r²SCAN+rVV10 predicts that monoclinic NbSn2Cl8 in C2/m, monoclinic has a Vzz at the Sn nucleus of -8.24 ×10²¹ V/m², a (Vxx − Vyy)/Vzz at the Sn site of 0.32, a Vzz at the Nb nucleus of 6.27 ×10²¹ V/m², a (Vxx − Vyy)/Vzz at the Nb site of 0.34, a magnitude of the Nb quadrupole coupling constant of 48.5 MHz and a position of the highest-frequency peak in the niobium NQR spectrum of 8.01 MHz.